Calculated properties

Crystal	Space group	System	Functional	Remark	E_f [eV]	experiment
Ga6P3Sb2As	P1	neutral As-on-Sb antisite, 48-atom cell, from the pure elements	MACE-MPA-0 (machine-learned potential)	-	-0.52	-
Si	-	neutral vacancy (VSi), 54-atom cell, chemical potentials of the pure elements	SCC-DFTB (tight binding)	-	4.18	Si (Fd-3m): vacancy formation energy = 3.6 eV (error 0.5 eV)
Hf1 S1 Se1	P3m1	neutral Hf vacancy (VHf) (site 1 of 4), 36-atom cell, chemical potentials of the pure elements	optB88-vdW	doubtful: it includes the strain energy of another functional's geometry	7.69	-
moncheite (PtTe2)	-	neutral H interstitial defect (H_i), in the tellurium-rich limit, using a cell of 27 atoms	PBE+D3(BJ)	-	0.94	-